First-principles data

| Formula | Symmetry | Case | Method | Remark | net magnetic moment μ [Bohr magnetons per atom] |
|---|---|---|---|---|---|
| monoclinic O8 Ti2 V1 W1 | P2/m | - | LDA | - | 0.17 |
| CsCl-type FeAl | - | - | r2SCAN | - | 0.40 |
| Hf4MnCu | P4/mmm | +1% uniaxial strain along [100] | PBEsol | doubtful | 0.07 |
| tetragonal Mn1 Ni2 Ta1 | P4/mmm | - | PBEsol+SOC | - | 0.44 |